Calculated properties

- C4H12N6O4S2 [C2/c, no. 15]: r2SCAN+rVV10 mh* (∥ b) 2.3 m_e, hole effective mass along the c axis 3.5 m_e
- Ba2ClF7Zn2 [P2_1/m, no. 11]: DFT-r2SCAN hole effective mass along the c axis 1.0 m_e, mh* (∥ b) 8.0 m_e
- As2MnO8Zr [I-4m2, no. 119]: r2SCAN+U mh (∥ ab) 6.3 m_e, hole effective mass along the c axis 15 m_e
- BaNb3O7N [Cm]: DFT-r2SCAN mh* (∥ b) 0.79 m_e